Simulation summary

Calculations on a neutral Hg-on-Se antisite (site 2 of 2) in Hg3SeTe2 in P3m1 (36-atom cell) with DFT (r2SCAN) (remark: doubtful) yield a total spin moment ms of the cell of 0.222 μB and a maximum atom-resolved spin moment of 0.026 μB.
Calculations on CdSbP in C2 with hybrid DFT (HSE06) yield a computed largest eigenvalue gap in the neighborhood of the Fermi level of 0.786 eV and a computed highest occupied to lowest unoccupied eigenvalue gap of 0.786 eV.
With HSEsol, we obtain for Sm3InN in Pm-3m a maximum atom-resolved spin moment of 5.116 μB.
With DFT (PBEsol), we obtain for a (110) slab of ordered GeS0.5Te0.5 in P2_1/m (film 9.9 angstroms in thickness) a computed lowest direct band-gap energy E_dir of 0.624 eV.
Calculations on a neutral O vacancy (site 1 of 3) in Ni3Se4O10Cl2 in C2/m (pure-element reservoirs, 38-atom supercell) with hybrid DFT (HSE06) (remark: not the ground state) yield a defect formation enthalpy ΔHf of 1.62 eV.
With MACE-MPA-0 (machine-learned potential), we obtain for neutral H at an interstitial site in Al3NiRu2U3 in P31m (pure-element reservoirs, 27-atom supercell) a defect formation enthalpy ΔHf of -0.07 eV.
Calculations on the (101) surface of CuAlSe2 in P42/m (12.5 Å film) with DFT (r2SCAN) yield an average nearest-neighbor distance of 2.287 Å, a film thickness measured between the outermost atomic centers of 11.50 Å and a minimum atomic pair distance r_min of 2.238 Å.
Calculations on La2Cu2GeSn in P-6m2 with hybrid DFT (HSE06) yield a DOS within ~0.4 eV of EF of 0.225 states/eV per atom.
With hybrid DFT (HSE06), we obtain for a (001) slab of Ag4SiO4 in P4_2/n (film 4.6 angstroms in thickness) a CBM depth below vacuum of 4.91 eV.
Calculations on a neutral In-on-Ga antisite defect in Ga2In3Ba3 in P6_3/mmc (simulation box of 32 atoms) with DFT (PBEsol) yield a DOS within ~0.4 eV of EF of 0.536 states/eV per atom.
Calculations on a (100) slab of PdLaMgSi2 in I-4m2 (film 6.3 angstroms in thickness) with optB88-vdW yield an E_vac − EF of 4.03 eV.
Calculations on a (001) slab of Al2Nb3C in P4_132 (film 7.1 angstroms in thickness) with DFT-LDA yield an E_vac − EF of 4.17 eV.